{"compound": "TiWAlC", "space_group": "P-3m1", "method": "optB88-vdW", "energy of formation [eV/atom]": -0.4}
{"compound": "Zn2Cu2ZrSr", "space_group": "P-3m1", "method": "HSE", "energy of formation [eV/atom]": -0.2}
{"compound": "beta-Lu2Si2O7", "method": "r²SCAN+D3(BJ)", "energy of formation [eV/atom]": -3.5}
{"compound": "Cd4SSe2Te", "space_group": "I-4", "method": "LDA", "remark": "doubtful: it includes the strain energy of another functional's geometry", "energy of formation [eV/atom]": -0.5}
{"compound": "AuCaSrBa2", "space_group": "P4/mmm", "method": "r²SCAN+SOC", "energy of formation [eV/atom]": -0.3}
{"compound": "ZnHg2CdTe4", "space_group": "Amm2", "method": "LDA", "energy of formation [eV/atom]": -0.3}
{"compound": "Mg3Pd3In", "space_group": "R-3m", "method": "r²SCAN", "energy of formation [eV/atom]": -0.6}
{"compound": "GaCuCaBa", "space_group": "R3m", "method": "HSE", "energy of formation [eV/atom]": -0.2}